compound, symmetry, case, functional, average volume per atom [A^3/atom]
lutetium hafnium nitride (LuHfN₂), P4/mmm, no spin, r2SCAN meta-GGA, 12.3